Calculated properties

compound  space group  theory  lowest optical phonon frequency at Γ (imaginary shown as negative) [1/cm]
RuPtGa₂  #123  PET-OMat-S (machine-learned potential)  88.88